The band of the antisymmetric Mo-F stretch of F bonded to Mo (3 modes per cell) at the reacting site before the step O-MoF5* + H2O → O-MoF4(OH)* + HF (earlier: MoF6 binds at O-H and loses F as HF) on hydroxylated α-Al₂O₃(0001) surface with 15.3 bridging OH groups per nm² (1.4 nm² cell) was studied in r2SCAN+rVV10 (remark: such values missed their lab check in r2SCAN+rVV10; less sure, as it couples to atoms that were held), where its harmonic wavenumber (intensity-weighted mean) equals 617 cm-1 and its harmonic wavenumber with D in place of H equals 615 cm-1. The band of the Zr-O stretch of OH bonded to Zr (one mode per cell) at the reacting site after the step Zr-O-H* + Hf(NMe2)4 → Zr-O-Hf(NMe2)3* + HNMe2 (earlier: ZrCl4 binds at O-H and loses Cl as HCl, then H2O replaces the grafted group's Cl with OH, releasing HCl (three times)) on hydroxylated (101) face of α-cristobalite SiO₂ with 4.9 OH nm⁻² present as single silanols (1.6 nm² cell) was studied in r2SCAN+rVV10 (remark: such values missed their lab check in r2SCAN+rVV10; the product may have lower forms; less sure, as it couples to atoms that were held), where its harmonic wavenumber equals 621 cm-1 and its harmonic wavenumber with D in place of H equals 601 cm-1. Within PBEsol at r2SCAN's lattice, the complex formed by an interstitial hydrogen atom and an oxygen substitutional on phosphorus (Hᵢ–O_P) in zincblende InP [F4̄3m] (charge +2, Cs symmetry, local vibrational mode: the highest of 5, mainly a stretch of O-H) (remark: the structure may be metastable in r2SCAN) is found to have a harmonic wavenumber (64-site cell, one k-point) of 3474 cm-1. A gain peak (mostly the antisymmetric deformation of CH3 bonded to S) in the infrared difference spectrum (after less before, reacting groups only, field normal to the surface, 20 cm-1 line width) of the step OH* + MeSO3H → O3SMe* + H2O on hydroxylated monoclinic HfO₂(1̄11) slab carrying 2.3 bridging and 2.3 terminal OH groups per square nanometer (1.3 nm² cell) was studied in r2SCAN+rVV10 (remark: such values missed their lab check in r2SCAN+rVV10; the product may have lower forms), where its harmonic wavenumber equals 1443 cm-1. The band of the Ru-C stretch of CH bonded to two C and Ru (mixed with the antisymmetric Ru-C stretch of C bonded to two C and three Ru; one mode per cell) at the reacting site after the step RuCp2 → C10H9Ru* + H* (RuCp2 dissociates at a C-H bond of a ring) on Ru(0001), with a quarter layer of O in hcp hollows (2×2) (1.0 nm² cell) was studied in rev-vdW-DF2 (remark: such values missed their lab check in r2SCAN+rVV10; the product may have lower forms), where its harmonic wavenumber equals 449 cm-1. P on Si's site next to a vacancy of Si in 3C-SiC [F-43m] (3C polytype, charge -1, Cs symmetry, local vibrational mode: the 3rd highest of 3, mostly of atoms other than the defect's P, in a phonon gap) was studied in RPBE at r2SCAN's lattice (remark: its lab check passed, but had no case like this), where its harmonic wavenumber equals 720 cm-1. The band of the Si-H stretch of SiH bonded to three Si (4 modes per cell) at the reacting site after the step GeCl4(g) → GeCl3* + Cl* (at two bonded surface atoms (bare Si and bare Si)) on Si(110) slab with H atoms on the remaining surface sites (1.3 nm² cell) was studied in rev-vdW-DF2 (remark: the product may have lower forms), where its harmonic wavenumber (intensity-weighted mean) equals 2114 cm-1. Within RPBE at r2SCAN's lattice, the complex formed by a scandium substitutional on gallium and a boron substitutional on gallium (Sc_Ga–B_Ga) in α-GaN (charge +1, Cs symmetry, local vibrational mode: the 2nd highest of 8) is found to have a harmonic wavenumber of 956 cm-1. The band of the N-H stretch of NH bonded to two Si (one mode per cell) at the reacting site after the step N-H* + HfBr4 → N-HfBr3* + HBr on (0001)-oriented β-Si₃N₄ with 6.0 NH₂ and 6.0 NH surface species per nm² (1.5 nm² cell) was studied in rev-vdW-DF2 (remark: such values missed their lab check in r2SCAN+rVV10; the product may have lower forms), where its harmonic wavenumber equals 3410 cm-1. Within DFT-PBEsol, the band of the O-H stretch of weakly hydrogen-bonded OH bonded to Ga (one mode per cell) at the reacting site before the step O-H* + MoO2Cl2 → O-MoO2Cl* + HCl on amorphous InGaZnO4 with 6.9 OH per nm² (1.2 nm² cell) (remark: such values missed their lab check in r2SCAN+rVV10; one small patch, and a learned potential made the glass) is found to have a harmonic wavenumber of 3478 cm-1. Within HSE06 at r2SCAN's lattice, the complex formed by a tantalum substitutional on hafnium and a silicon substitutional on hafnium (Ta_Hf–Si_Hf) in ordered Hf₀.₅Zr₀.₅O₂ [Pc] (polar orthorhombic phase, Hf and Zr in alternate (001) planes, charge +1, C1 symmetry, local vibrational mode: the 2nd highest of 3, mostly of atoms other than the defect's Si) (remark: its lab check passed, but had no case like this) is found to have a harmonic wavenumber of 890 cm-1. The band of the rock of CH3 bonded to N (the 2nd highest in wavenumber of 4 such; one mode per cell) at the reacting site after the step Hf(NMe2)4 → Hf(NMe2)3* + NMe2* on bare Ir(111) (1.0 nm² cell) was studied in r2SCAN+rVV10 (remark: such values missed their lab check in r2SCAN+rVV10; the product may have lower forms), where its harmonic wavenumber equals 1193 cm-1 and its harmonic wavenumber with D in place of H equals 1043 cm-1. The band of the symmetric La-O stretch of OH bonded to Hf and two La (mixed with the skeletal bend at Hf bonded to three Cl and three O; one mode per cell) at the reacting site before the step O-HfCl3* + H2O → O-HfCl2(OH)* + HCl (earlier: HfCl4 binds at O-H and loses Cl as HCl) on hydroxylated hexagonal La₂O₃(0001) surface with 10.0 OH/nm² (1.2 nm² cell) was studied in rev-vdW-DF2 (remark: such values missed their lab check in r2SCAN+rVV10; one of several forms of this termination; less sure, as it couples to atoms that were held), where its harmonic wavenumber equals 304 cm-1. Within RPBE at r2SCAN's lattice, the complex formed by a silicon substitutional on arsenic and an oxygen substitutional on arsenic (Si_As–O_As) in zincblende GaAs (charge 0, Cs symmetry, local vibrational mode: the highest of 6) is found to have a harmonic wavenumber (64-site cell, one k-point) of 414 cm-1. The complex formed by a tantalum substitutional on tungsten and a nitrogen substitutional on selenium (Ta_W–N_Se) in 2H-WSe₂ (2H polytype, at the measured lattice, charge 0, Cs symmetry, local vibrational mode: the highest of 4) was studied in DFT-r2SCAN, where its harmonic wavenumber equals 616 cm-1 and its harmonic wavenumber (¹⁵N in place of ¹⁴N at the defect's N) equals 596 cm-1.